Task: estimate the r2SCAN+U result for Na$_2$MnP$_5$O$_{15}$ [P2$_1$/m, #11].
Answer: net spin moment 0.00 μB per atom